Computed values

According to r²SCAN-D4//ωB97X-D3(BJ), the gas-phase DEA reaction IrClBr3 + e⁻ → IrClBr2 + Br⁻ (remark: not checked against measurements; a ground state's spin is unsure) has a thermodynamic energy threshold E_thr at 0 K of -1.33 eV.

According to B2GP-PLYP-D3(BJ)//ωB97X-D3(BJ), the gas-phase dissociative ionization e⁻ + BH(OiPr) → BH + OiPr⁺ (rearranged) + 2 e⁻ (remark: not checked against measurements) has a thermodynamic energy threshold E_thr at 0 K of 10.89 eV.

At the r²SCAN-D4//ωB97X-D3(BJ) level, the gas-phase dissociative ionization e⁻ + Mo(acac)2 → Mo(acac) + acac⁺ (rearranged) + 2 e⁻ (acac: acetylacetonato) (remark: not checked against measurements; a ground state's spin is unsure) shows a thermodynamic energy threshold E_thr at 0 K of 13.85 eV.

According to CCSD(T)//ωB97X-D3(BJ), the NF⁺ + Cl + 2e⁻ channel in electron ionization of gaseous NFCl (remark: not checked against measurements) has a thermodynamic energy threshold E_thr at 0 K of 14.14 eV.

At the r²SCAN-D4//ωB97X-D3(BJ) level, the gas-phase reaction e + SiN → Si⁺ + N + 2e (parent molecule: silicon mononitride) (remark: not checked against measurements) shows a thermodynamic energy threshold E_thr at 0 K of 12.82 eV.

According to B2GP-PLYP-D3(BJ)//ωB97X-D3(BJ), the gas-phase electron-impact dissociative ionization e + GaH2(AsH3) → GaH2⁺ + AsH3 + 2e (remark: not checked against measurements) has a thermodynamic energy threshold E_thr at 0 K of 7.35 eV.

According to B2GP-PLYP-D3(BJ)//ωB97X-D3(BJ), the gas-phase dissociative electron attachment e⁻ + Si(vinyl)F3 → SiF3 + C2H3⁻ (remark: not checked against measurements) has a thermodynamic energy threshold E_thr at 0 K of 3.99 eV.

According to B2GP-PLYP-D3(BJ)//ωB97X-D3(BJ), the SiH2Cl + I⁺ + 2e⁻ channel in the electron ionization of gas-phase SiH2ClI (remark: not checked against measurements) has a thermodynamic energy threshold E_thr at 0 K of 13.40 eV.

According to PBE0-D3(BJ)//ωB97X-D3(BJ), the gas-phase dissociative electron attachment e⁻ + BCl2(NHtBu) → BCl2⁻ + NHtBu (remark: not checked against measurements) has a thermodynamic energy threshold E_thr at 0 K of 4.24 eV.

At the r²SCAN-D4//ωB97X-D3(BJ) level, the gas-phase ion-pair formation e⁻ + AlHEt → AlH⁻ + C2H5⁺ + e⁻ (remark: not checked against measurements) shows a thermodynamic energy threshold E_thr at 0 K of 9.69 eV.

At the r²SCAN-D4//ωB97X-D3(BJ) level, the CI⁺ + H + 2e⁻ channel in electron ionization of gaseous CHI (remark: a ground state's spin is unsure) shows a thermodynamic energy threshold E_thr at 0 K of 12.01 eV.

At the r²SCAN-D4//ωB97X-D3(BJ) level, the gas-phase dissociative electron attachment e⁻ + Ge(OH)(Me-amd) → Ge(OH) + Me-amd⁻ (Me-amd: N,N'-dimethylacetamidinato) (remark: not checked against measurements) shows a thermodynamic energy threshold E_thr at 0 K of 1.96 eV.